First-principles data

With DFT-r2SCAN, we obtain for Ni₄Co₂Fe₃Mn₃ (P4/mmm) a density of 7.94 g/cm^3 and a DOS at the Fermi level of 0.50 per eV per atom.
Calculations on HgGe₂O₅ (C2/c) with DFT-r2SCAN yield a density of 7.54 g/cm^3, a formation energy ΔE_cp relative to the most competing phases of 40 meV per atom and a cohesive energy per atom of 4.23 eV per atom.